First-principles data

Q: What does r²SCAN+rVV10 give for the band of the O-H stretch of weakly hydrogen-bonded OH bonded to Si (mixed with the O-H stretch of hydrogen-bonded OH bonded to Si; one mode per cell) at the reacting site before the step O-H* + O-Si(nPr)Cl2* → (O)2Si(nPr)Cl* + HCl (earlier: Si(nPr)Cl3 binds at O-H and loses Cl as HCl) on a-SiO2 with 4.1 surface OH sites per nm² (1.5 nm² cell) (remark: such values missed their lab check in r2SCAN+rVV10; one small patch, and a learned potential made the glass)?
A: The harmonic normal-mode frequency is 3720 cm^-1 and the vibrational wavenumber in the harmonic approximation with hydrogen exchanged for deuterium is 2709 cm^-1.